Computed values

Crystal; Symmetry; Case; Method; Remark; Electronic DOS in a window of about ±0.4 eV centered on the Fermi energy [states/eV per atom]
SnCo3Ge2; P6/mmm; -; DFT (PBEsol); -; 0.558
rhombohedral Ta5W2; R-3m; neutral V_W center, simulation box of 28 atoms; r2SCAN+SOC; -; 0.941
orthorhombic Cu2GeS3; Imm2; Na_Ge center, 1/5 substitution; HSEsol; -; 0.286
orthorhombic BaCaRu2O6; Pmn21; -; MS-PBEl; doubtful: a missing or small moment may come from starting with too little spin, or none; 0.803
monoclinic Pd3CuGa2; C2/c; Ag_Cu center, 1/4 substitution; r2SCAN+SOC; -; 0.255
trigonal Co2AlSi2; P-3m1; Na_Si center, 16.7% Na substitution; HSE06 hybrid DFT; -; 0.362
orthorhombic TaNb2Ru5; Pbam; -; rev-vdW-DF2; -; 0.565
Ti4AuGa3; P4/mmm; In substituting for Ga (site 2 of 2), 1 in 12; DFT (PBEsol); -; 0.798